DFT results

compound  symmetry  system  theory  result
Mg4HgPbSe4Te2  Cm, no. 8  -  SevenNet-0 (machine-learned potential)  formation energy -0.85 eV atom⁻¹
SrSeO3  P2_1/m, no. 11  (001) slab, 12.5 Å thick  PBEsol  γ_surf 0.29 J m-2
W8Mo  I4/mmm, no. 139  (110) slab, 13.4 Å thick  r2SCAN  γ_surf 3.53 J m-2
SnSiO3  R-3, no. 148  neutral native O interstitial, supercell size: 30 atoms  DD-r2SCANH  calculated largest spacing between adjacent energy levels near the Fermi level 4.397 eV; calculated highest occupied to lowest unoccupied eigenvalue gap 4.397 eV